Computed values

r2SCAN predicts that cubic germanium monotelluride (GeTe) [F-43m, no. 216] has a near-Fermi-level density of states (DOS, window half-width ≈ 0.4 eV) of 0.222 states/eV per atom.

PBE gives a sheet of VSe2 a calculated VBM–CBM gap of 0.0 eV.